amorphous InGaZnO4 quenched at 3 K/ps, O atom (bonded to 2 In and 1 Ga; 2.57 Å from the defect) at an O vacancy holding one H (charge -1; as H on metal; the missing O was bonded to 1 In and 2 Ga; nearest metals Ga at 1.6 Å, In at 1.6 Å, Ga at 2.2 Å, In at 3.1 Å and Ga at 3.6 Å); HSE06 on r2SCAN geometries (remark: such values missed their lab check; a learned potential made the glass; metals trap two of the electrons, and in HSE06 such forms are almost never as stable as charge +1); quadrupole coupling C_Q of ¹⁷O: 5.85 MHz